First-principles data

NaZrO$_3$ [#12]
functional: DFT-r2SCAN
remark: doubtful
hole mass (harmonic mean over directions): 6.478 m_e